Calculated properties

When Sr4Pd2LiCuAs4 (Imm2) is calculated with DFT (r2SCAN), the density of states within about 0.4 eV of the Fermi level is 0.368 states/eV per atom and the energy of mixing from Sr2PdCuAs2 and Sr2PdLiAs2 in the P-6m2 structure is 3.020 meV/atom.